DFT results

| compound | space group | system | method | remark | result | observed |
|---|---|---|---|---|---|---|
| Ga2Al2NAs3 | P-4m2 | +2.25% biaxial strain in the (001) plane | GAM | - | threshold energy for strong absorption (10 per micrometer) 1.586 eV; optical reflectivity at a wavelength of 589 nm 30.68 %; index of refraction n for 589 nm light 3.301; imaginary refractive index (589 nm) 0.742; index of refraction n for 193 nm light 1.358; imaginary refractive index (193 nm) 2.599 | - |
| orthorhombic POCl3 | Pmn21 | at a pressure of 4.5 GPa | r²SCAN+D3(BJ) | - | threshold energy for strong absorption (10 per micrometer) 5.815 eV; optical reflectivity at a wavelength of 589 nm 8.758 %; index of refraction n for 589 nm light 1.841; imaginary refractive index (589 nm) 0.000; index of refraction n for 193 nm light 2.261; imaginary refractive index (193 nm) 0.352 | - |
| rhombohedral GaAl4P4As | R3m | strained +3.6% in shear between [0001] and [11-20] | revPBE0 | - | threshold energy for strong absorption (10 per micrometer) 4.585 eV; optical reflectivity at a wavelength of 589 nm 21.63 %; index of refraction n for 589 nm light 2.739; imaginary refractive index (589 nm) 0.000; index of refraction n for 193 nm light 2.990; imaginary refractive index (193 nm) 3.577 | - |
| cubic Cs2AuRhCl6 | Fm-3m | - | rSCAN | - | threshold energy for strong absorption (10 per micrometer) 1.385 eV; optical reflectivity at a wavelength of 589 nm 47.53 %; index of refraction n for 589 nm light 2.066; imaginary refractive index (589 nm) 2.520; index of refraction n for 193 nm light 1.779; imaginary refractive index (193 nm) 0.267 | - |
| As2SSe2 | C2/m | at 1 GPa | rev-vdW-DF2 | doubtful | threshold energy for strong absorption (10 per micrometer) 1.085 eV | - |
| SiC | P3m1 | -1% uniaxial strain along [1-100] | r2SCAN | - | threshold energy for strong absorption (10 per micrometer) 5.087 eV; optical reflectivity at a wavelength of 589 nm 20.30 %; index of refraction n for 589 nm light 2.640; imaginary refractive index (589 nm) 0.000; index of refraction n for 193 nm light 3.873; imaginary refractive index (193 nm) 1.158 | unstrained SiC (P63mc): refractive index 2.68 (single crystal, single value for birefringent crystal) |
| monoclinic silver vanadium trioxide | C2/m | cell parameters taken from AgTaO3 | PBEsol | - | threshold energy for strong absorption (10 per micrometer) 2.237 eV; index of refraction n for 589 nm light 3.214; imaginary refractive index (589 nm) 0.262; index of refraction n for 193 nm light 1.722 | - |
| tetragonal Cs2AlH4F | P4/mmm | - | RS-DDH | - | threshold energy for strong absorption (10 per micrometer) 6.495 eV; optical reflectivity at a wavelength of 589 nm 5.248 %; index of refraction n for 589 nm light 1.594; imaginary refractive index (589 nm) 0.000; index of refraction n for 193 nm light 1.882; imaginary refractive index (193 nm) 0.141 | - |
| CdZn3O4 | R-3m | +1% biaxial strain in the (0001) plane | PBEsol | - | threshold energy for strong absorption (10 per micrometer) 2.461 eV; optical reflectivity at a wavelength of 589 nm 21.07 %; index of refraction n for 589 nm light 2.652; imaginary refractive index (589 nm) 0.320; index of refraction n for 193 nm light 2.300; imaginary refractive index (193 nm) 0.917 | - |
| beta-silver aluminum oxide | - | (001) biaxial strain, ε = -0.5% | PBEsol | - | threshold energy for strong absorption (10 per micrometer) 3.548 eV; optical reflectivity at a wavelength of 589 nm 13.69 %; index of refraction n for 589 nm light 2.159; imaginary refractive index (589 nm) 0.164; index of refraction n for 193 nm light 2.075; imaginary refractive index (193 nm) 0.879 | - |
| La2PbI2 | R-3m | +1% biaxial strain in the (001) plane, other dimensions held | HSE06+D3 | - | threshold energy for strong absorption (10 per micrometer) 1.131 eV; optical reflectivity at a wavelength of 589 nm 24.19 %; index of refraction n for 589 nm light 2.416; imaginary refractive index (589 nm) 1.038; index of refraction n for 193 nm light 1.633; imaginary refractive index (193 nm) 1.881 | - |
| trigonal Pb2Hg4SSe5 | P3m1 | - | TPSSh | doubtful | threshold energy for strong absorption (10 per micrometer) 1.928 eV; optical reflectivity at a wavelength of 589 nm 30.02 %; index of refraction n for 589 nm light 3.258; imaginary refractive index (589 nm) 0.701; index of refraction n for 193 nm light 1.896; imaginary refractive index (193 nm) 1.442 | - |
| Pb4GeS5 | I4 | - | HSE06 | - | threshold energy for strong absorption (10 per micrometer) 1.913 eV; optical reflectivity at a wavelength of 589 nm 41.81 %; index of refraction n for 589 nm light 4.533; imaginary refractive index (589 nm) 0.739; index of refraction n for 193 nm light 1.020; imaginary refractive index (193 nm) 1.926 | - |
| orthorhombic Cu2InBSe4 | Fmm2 | - | HSE06 | - | threshold energy for strong absorption (10 per micrometer) 2.090 eV; optical reflectivity at a wavelength of 589 nm 27.52 %; index of refraction n for 589 nm light 3.125; imaginary refractive index (589 nm) 0.478; index of refraction n for 193 nm light 2.139; imaginary refractive index (193 nm) 1.742 | - |
| trigonal CaGeF6 | P-31c | - | r2SCAN | - | threshold energy for strong absorption (10 per micrometer) 8.109 eV; optical reflectivity at a wavelength of 589 nm 2.983 %; index of refraction n for 589 nm light 1.417; imaginary refractive index (589 nm) 0.000; index of refraction n for 193 nm light 1.522; imaginary refractive index (193 nm) 0.000 | - |
| monoclinic Li2CdSiS2Se2 | Pm | - | DD-RSH-CAM | - | threshold energy for strong absorption (10 per micrometer) 4.560 eV; optical reflectivity at a wavelength of 589 nm 14.26 %; index of refraction n for 589 nm light 2.214; imaginary refractive index (589 nm) 0.000; index of refraction n for 193 nm light 2.682; imaginary refractive index (193 nm) 1.091 | - |
| cubic NaCdF3 | Pm-3m | - | evGW0@r²SCAN | - | threshold energy for strong absorption (10 per micrometer) 8.565 eV; optical reflectivity at a wavelength of 589 nm 2.035 %; index of refraction n for 589 nm light 1.333; imaginary refractive index (589 nm) 0.000; index of refraction n for 193 nm light 1.412; imaginary refractive index (193 nm) 0.000 | - |
| trigonal ScY6GaN8 | P3m1 | - | HSE06 | - | threshold energy for strong absorption (10 per micrometer) 3.190 eV; optical reflectivity at a wavelength of 589 nm 21.84 %; index of refraction n for 589 nm light 2.755; imaginary refractive index (589 nm) 0.010; index of refraction n for 193 nm light 2.244; imaginary refractive index (193 nm) 1.321 | - |
| Mg2HgZnS4 | Cm | -3% biaxial strain in the (010) plane | PBEsol | - | threshold energy for strong absorption (10 per micrometer) 2.508 eV; optical reflectivity at a wavelength of 589 nm 21.75 %; index of refraction n for 589 nm light 2.718; imaginary refractive index (589 nm) 0.264; index of refraction n for 193 nm light 2.260; imaginary refractive index (193 nm) 1.776 | - |
| trigonal ScCsSe2O8 | P-3m1 | cell parameters taken from ScTlSe2O8 | r2SCAN | - | threshold energy for strong absorption (10 per micrometer) 5.535 eV; optical reflectivity at a wavelength of 589 nm 7.570 %; index of refraction n for 589 nm light 1.759; imaginary refractive index (589 nm) 0.000; index of refraction n for 193 nm light 1.794; imaginary refractive index (193 nm) 0.921 | - |
| monoclinic Sb4S2Se3Te | Pm | - | r²SCAN+D3(BJ) | - | threshold energy for strong absorption (10 per micrometer) 1.267 eV; optical reflectivity at a wavelength of 589 nm 55.70 %; index of refraction n for 589 nm light 5.232; imaginary refractive index (589 nm) 2.899; imaginary refractive index (193 nm) 1.766 | - |
| CaZrPb2O6 | F-43m | on the lattice of CaTiPb2O6 | PBEsol | - | threshold energy for strong absorption (10 per micrometer) 3.876 eV; optical reflectivity at a wavelength of 589 nm 19.10 %; index of refraction n for 589 nm light 2.553; imaginary refractive index (589 nm) 0.000; index of refraction n for 193 nm light 2.150; imaginary refractive index (193 nm) 1.516 | - |
| wurtz-stannite Ag2HgGeS4 | Pmn21 | - | mBEEF | - | threshold energy for strong absorption (10 per micrometer) 2.361 eV; optical reflectivity at a wavelength of 589 nm 24.16 %; index of refraction n for 589 nm light 2.889; imaginary refractive index (589 nm) 0.335; index of refraction n for 193 nm light 2.181; imaginary refractive index (193 nm) 1.335 | - |
| 2H-tungsten telluride | P63/mmc | - | rev-vdW-DF2 | - | threshold energy for strong absorption (10 per micrometer) 1.372 eV; optical reflectivity at a wavelength of 589 nm 47.21 %; index of refraction n for 589 nm light 4.776; imaginary refractive index (589 nm) 1.682; index of refraction n for 193 nm light 1.639; imaginary refractive index (193 nm) 2.056 | - |